First-principles data

Crystal & Space group & Functional & Site-averaged Co spin moment (incl. induced contributions) [Bohr magnetons] \\
\hline
tetragonal Na$_{2}$SrCoO$_{4}$ & I$\bar{4}$, no. 82 & r2SCAN+U & 3 \\
ZnCoAl4O8 & F-43m & r2SCAN+U & 3 \\